DFT results

We ran r²SCAN on Mn2CuZn9 (P-1) and found that its mean Bader charge (Mn) is 0.35 e, its mean Bader charge (Cu) is -0.23 e and its mean Bader charge (Zn) is -0.05 e.
We ran r²SCAN on RbMgCl3·6H2O (C2/c) and found that its mean Bader charge (Rb) is 0.87 e, its mean Bader charge (Mg) is 1.79 e, its mean Bader charge (O) is -1.28 e, its mean Bader charge (H) is 0.62 e and its mean Bader charge (Cl) is -0.79 e.
When NiRh3Ge (Cmcm) is calculated with r²SCAN, the mean Bader charge (Ni) is 0.27 e, the mean Bader charge (Rh) is -0.25 e and the mean Bader charge (Ge) is 0.48 e.
When HfTiP2 (P-3m1) is calculated with r²SCAN, the mean Bader charge (Hf) is 1.76 e, the mean Bader charge (Ti) is 1.52 e and the mean Bader charge (P) is -1.64 e.
When Ca2Mn2Si3O12 (I41/acd) is calculated with r2SCAN+U, the mean Bader charge (Ca) is 1.61 e, the mean Bader charge (Mn) is 2.10 e, the mean Bader charge (Si) is 3.30 e and the mean Bader charge (O) is -1.45 e.
When Na2Al2SnS6 (C2/m) is calculated with r²SCAN, the mean Bader charge (Na) is 0.87 e, the mean Bader charge (Al) is 2.36 e, the mean Bader charge (Sn) is 1.74 e and the mean Bader charge (S) is -1.37 e.
When BaCaAu10 (Pmmm) is calculated with r²SCAN, the mean Bader charge (Ba) is 1.41 e, the mean Bader charge (Ca) is 1.53 e and the mean Bader charge (Au) is -0.29 e.
When BaPdInGa (R3m) is calculated with r²SCAN, the mean Bader charge (Ba) is 1.21 e, the mean Bader charge (Pd) is -0.94 e, the mean Bader charge (In) is -0.16 e and the mean Bader charge (Ga) is -0.11 e.
We ran r²SCAN on HfMoAl (Imma) and found that its mean Bader charge (Hf) is 1.24 e, its mean Bader charge (Mo) is -1.74 e and its mean Bader charge (Al) is 0.50 e.
When C6H11N7O4 (P-1) is calculated with r2SCAN+rVV10, the mean Bader charge (C) is 1.43 e, the mean Bader charge (H) is 0.53 e, the mean Bader charge (O) is -1.27 e and the mean Bader charge (N) is -1.33 e.
When Mg2Pd3Hg (Cmmm) is calculated with r²SCAN, the mean Bader charge (Mg) is 1.59 e, the mean Bader charge (Pd) is -0.96 e and the mean Bader charge (Hg) is -0.31 e.
We ran r2SCAN+rVV10 on ZnSn2Bi (R3m) and found that its mean Bader charge (Zn) is -0.06 e, its mean Bader charge (Sn) is 0.08 e and its mean Bader charge (Bi) is -0.10 e.
We ran r²SCAN on Sr4Nb2O9 (P63/m) and found that its mean Bader charge (Sr) is 1.63 e, its mean Bader charge (Nb) is 2.78 e and its mean Bader charge (O) is -1.34 e.
When TiCuAuAl (F-43m) is calculated with r²SCAN, the mean Bader charge (Ti) is 1.45 e, the mean Bader charge (Cu) is -0.76 e, the mean Bader charge (Au) is -2.20 e and the mean Bader charge (Al) is 1.51 e.
We ran r²SCAN on Sr2PdTiO6 (P21/c) and found that its mean Bader charge (Sr) is 1.63 e, its mean Bader charge (Pd) is 1.54 e, its mean Bader charge (Ti) is 2.31 e and its mean Bader charge (O) is -1.19 e.
When CaSn2F6 (P-1) is calculated with r2SCAN+rVV10, the mean Bader charge (Ca) is 1.71 e, the mean Bader charge (Sn) is 1.56 e and the mean Bader charge (F) is -0.80 e.
We ran r²SCAN on Sr2Mg3Au4Al (P-4m2) and found that its mean Bader charge (Sr) is 1.42 e, its mean Bader charge (Mg) is 1.49 e, its mean Bader charge (Au) is -2.15 e and its mean Bader charge (Al) is 1.30 e.
When K3TlU2Se6 (C2/m) is calculated with r2SCAN+rVV10, the mean Bader charge (K) is 0.80 e, the mean Bader charge (Tl) is 0.50 e, the mean Bader charge (U) is 1.97 e and the mean Bader charge (Se) is -1.14 e.
When Ba2GaGeAs (P21/m) is calculated with r2SCAN+rVV10, the mean Bader charge (Ba) is 1.29 e, the mean Bader charge (Ga) is 0.02 e, the mean Bader charge (Ge) is -1.16 e and the mean Bader charge (As) is -1.44 e.
We ran r2SCAN+rVV10 on Bi4As3Se (Pm) and found that its mean Bader charge (Bi) is 0.67 e, its mean Bader charge (As) is -0.65 e and its mean Bader charge (Se) is -0.74 e.
When CsZnAmTe3 (Cmcm) is calculated with r2SCAN+rVV10, the mean Bader charge (Cs) is 0.78 e, the mean Bader charge (Zn) is 0.53 e, the mean Bader charge (Am) is 1.48 e and the mean Bader charge (Te) is -0.93 e.
We ran r2SCAN+rVV10 on C8H3Cl3N2O2 (P-1) and found that its mean Bader charge (C) is 0.49 e, its mean Bader charge (H) is 0.55 e, its mean Bader charge (O) is -1.22 e, its mean Bader charge (N) is -1.30 e and its mean Bader charge (Cl) is -0.17 e.
We ran r²SCAN on CaGeSi (C2/m) and found that its mean Bader charge (Ca) is 1.37 e, its mean Bader charge (Ge) is -0.79 e and its mean Bader charge (Si) is -0.58 e.
When Tl3Cd2SbO6 (C2/m) is calculated with r²SCAN, the mean Bader charge (Tl) is 0.69 e, the mean Bader charge (Cd) is 1.28 e, the mean Bader charge (Sb) is 2.94 e and the mean Bader charge (O) is -1.26 e.